Simulation summary

Compound  Case  Functional  Remark  Result
Si(100)-(2×1) with every dimer capped by one OH and one H, the OH groups aligned on one side of the row  F atom (in C5H2F6O2; bonded to C; one of 6 alike) of reacted hexafluoroacetylacetone (enol) (inserted into a surface Si-Si bond), θ = 0.85 nm⁻²  r2SCAN ΔSCF on r2SCAN+rVV10 geometries  its lab check passed, but had no case like this; other products may be lower  core-level F 1s binding energy (from the vacuum level of the adsorbate-free surface, calibrated to one measured line) 692.23 eV
clean monoclinic ZrO2(-111) surface  F atom (in F3Si; bonded to Si, and to Zr of the surface) of reacted SiF4 (split into F3Si (on O and Zr) and F (on Zr)), θ = 0.75 nm⁻²  r2SCAN ΔSCF on r2SCAN+rVV10 geometries  its lab check passed, but had no case like this; other products may be lower  core-level F 1s binding energy (from the vacuum level of the adsorbate-free surface, calibrated to one measured line) 692.87 eV
α-cristobalite SiO2(101) surface with 2.4 OSi(CH3)3 and 2.4 OH groups per nm²  F atom (in C2HF3O2; bonded to C; one of 3 alike) of reacted CF3COOH (turned into C3H4F3O2 (with CH3 from the slab, on Si)), θ = 0.61 nm⁻²  HSE06 ΔSCF on r2SCAN+rVV10 geometries  its lab check passed, but had no case like this; one of several forms of this termination; other products may be lower  core-level F 1s binding energy (from the vacuum level of the adsorbate-free surface, calibrated to one measured line) 693.03 eV
TiN(111), with a full layer of O in the places of the next N, and H on one O in three  F atom (bonded to Hf; accepting an H bond from O; one of 3 alike) of intact adsorbed HfF4, coverage 1.08 per nm²  RPBE ΔSCF on r2SCAN+rVV10 geometries  its lab check passed, but had no case like this; an idealized termination  core-level F 1s binding energy (from the Fermi level, calibrated to one measured line) 685.97 eV
fluorinated monoclinic HfO2(-111) surface (18.3 F/nm²)  F atom (bonded to 2 Hf of the surface) of reacted F2 (split into 2 × F (on Hf)), θ = 0.76 nm⁻²  HSE06 ΔSCF on r2SCAN+rVV10 geometries  its lab check passed, but had no case like this; the surface is metastable, as it has a lower form; other products may be lower  core-level F 1s binding energy (from the vacuum level of the adsorbate-free surface, calibrated to one measured line) 692.73 eV
clean NiAl(110) slab  F atom (in C4F4; bonded to C; F-C 1.37 Å; one of 2 alike) of reacted hexafluorobutadiene (split into 2 × F (on Al) and C4F4 (on Al and Ni)), θ = 1.08 nm⁻²  RPBE ΔSCF on r2SCAN+rVV10 geometries  its lab check passed, but had no case like this; other products may be lower  core-level F 1s binding energy (from the Fermi level, calibrated to one measured line) 685.62 eV
bare (0001) surface of α-Al2O3  F atom (bonded to Al of the surface; 2.2 Å above the adsorbate-free surface's top heavy atom) of reacted WF6 (split into F4W (on Al and O) and 2 × F (on Al)), θ = 0.73 nm⁻²  HSE06 ΔSCF on r2SCAN+rVV10 geometries  its lab check passed, but had no case like this; other products may be lower  core-level F 1s binding energy (from the vacuum level of the adsorbate-free surface, calibrated to one measured line) 688.85 eV
Mo(110)-(2×1) with 0.5 ML of O in threefold hollow sites  F atom (bonded to Mo, and to 2 Mo of the surface; one of 2 alike) of intact adsorbed MoF6, θ = 0.89 nm⁻²  RPBE ΔSCF on r2SCAN+rVV10 geometries  its lab check passed, but had no case like this; partly dissociated, with a bond stretched by over 18%; at best metastable, as a reacted form is lower; a bond of the surface opens  core-level F 1s binding energy (from the Fermi level, calibrated to one measured line) 684.58 eV
bare RuAl(110)  F atom (bonded to Ta; F-Ta 1.87 Å) of intact adsorbed TaF5, coverage 1.00 per nm²  r2SCAN ΔSCF on r2SCAN+rVV10 geometries  its lab check passed, but had no case like this  core-level F 1s binding energy (from the Fermi level, calibrated to one measured line) 684.75 eV
Co(0001) (clean surface)  F atom (in F4S; bonded to S, and to Co of the surface) of reacted SF6 (split into F4S (on Co) and 2 × F (on Co)), θ = 1.19 nm⁻²  r2SCAN ΔSCF on r2SCAN+rVV10 geometries  its lab check passed, but had no case like this; other products may be lower  core-level F 1s binding energy (from the Fermi level, calibrated to one measured line) 684.55 eV
clean (010)-oriented NiSi surface (Pnma convention, b shorter than a and c)  F atom (bonded to Si of the surface; one of 2 alike) of reacted XeF2 (split into Xe (on Ni) and 2 × F (on Si)), θ = 0.89 nm⁻²  r2SCAN ΔSCF on r2SCAN+rVV10 geometries  its lab check passed, but had no case like this; the thin slab distorts; the surface is metastable, as it has a lower form; other products may be lower  core-level F 1s binding energy (from the Fermi level, calibrated to one measured line) 685.06 eV
Rh(111) (clean surface)  F atom (bonded to 3 Rh of the surface; one of 2 alike) of reacted NF3 (split into N (on Rh) and 3 × F (on Rh)), θ = 1.01 nm⁻²  PBEsol ΔSCF on r2SCAN+rVV10 geometries  its lab check passed, but had no case like this; other products may be lower  core-level F 1s binding energy (from the Fermi level, calibrated to one measured line) 682.79 eV
gaseous chlorine monofluoride (ClF)  F atom (bonded to Cl), isolated molecule  RPBE ΔSCF on r2SCAN+rVV10 geometries  -  core-level F 1s binding energy (from the vacuum level, calibrated to one measured line) 694.36 eV; core-level F 1s binding-energy shift (relative to F bonded to H in gaseous HF) 0.05 eV
Ru(0001), with a full layer of H in fcc hollows  F atom (bonded to 3 Ru of the surface; accepting an H bond from F) of reacted F2 (split into HF (with H from the slab, with no bond to the surface) and F (on Ru)), coverage 0.99 per nm²  PBEsol ΔSCF on r2SCAN+rVV10 geometries  its lab check passed, but had no case like this; other products may be lower  core-level F 1s binding energy (from the Fermi level, calibrated to one measured line) 683.31 eV
amorphous Si3N4 with 4.3 NH2 and 4.3 NH per nm²  F atom (bonded to Cl; accepting an H bond from N; one of 3 alike) of intact adsorbed ClF3, coverage 0.86 per nm²  r2SCAN ΔSCF on r2SCAN+rVV10 geometries  its lab check passed, but had no case like this; one small patch, and a learned potential made the glass; the surface is metastable, as it has a lower form; at best metastable, as a reacted form is lower; less sure, as electrons probably drifted into a level that the hole pulls down  core-level F 1s binding energy (from the vacuum level of the adsorbate-free surface, calibrated to one measured line) 688.22 eV
Ir(111), with a quarter layer of O in fcc hollows (2×2)  F atom (in C4F5; bonded to C; F-C 1.30 Å) of reacted hexafluorobutadiene (split into F (on Ir) and C4F5 (on Ir and O)), coverage 0.98 per nm²  r2SCAN ΔSCF on r2SCAN+rVV10 geometries  its lab check passed, but had no case like this; other products may be lower  core-level F 1s binding energy (from the Fermi level, calibrated to one measured line) 686.64 eV
bare W(110)  F atom (bonded to Hf, and to W of the surface; one of 3 alike) of intact adsorbed HfF4, coverage 0.88 per nm²  PBEsol ΔSCF on r2SCAN+rVV10 geometries  its lab check passed, but had no case like this  core-level F 1s binding energy (from the Fermi level, calibrated to one measured line) 684.90 eV
InGaZnO4 (amorphous, 6.9 surface OH per nm²)  F atom (bonded to Ga of the surface; accepting an H bond from O) of reacted HF (split into F (on Ga) and H (on O)), θ = 0.86 nm⁻²  HSE06 ΔSCF on r2SCAN+rVV10 geometries  its lab check passed, but had no case like this; one small patch, and a learned potential made the glass; the surface is metastable, as it has a lower form; other products may be lower  core-level F 1s binding energy (from the vacuum level of the adsorbate-free surface, calibrated to one measured line) 689.18 eV
Cu(111) (clean surface)  F atom (bonded to 3 Cu of the surface) of adsorbed atomic F, θ = 1.14 nm⁻²  PBEsol ΔSCF on r2SCAN+rVV10 geometries  its lab check passed, but had no case like this  core-level F 1s binding energy (from the Fermi level, calibrated to one measured line) 683.15 eV
clean anatase TiO2(101)  F atom (bonded to 2 Ti of the surface) of reacted F2 (split into 2 × F (on Ti)), θ = 0.86 nm⁻²  r2SCAN ΔSCF on r2SCAN+rVV10 geometries  its lab check passed, but had no case like this; other products may be lower  core-level F 1s binding energy (from the vacuum level of the adsorbate-free surface, calibrated to one measured line) 690.24 eV
clean MgO(100) slab  F atom (bonded to 5 Mg of the surface) of reacted CF2 (split into CO (with O from the slab, on Mg) and 2 × F (on Mg)), θ = 0.71 nm⁻²  HSE06 ΔSCF on r2SCAN+rVV10 geometries  its lab check passed, but had no case like this; other products may be lower  core-level F 1s binding energy (from the vacuum level of the adsorbate-free surface, calibrated to one measured line) 690.00 eV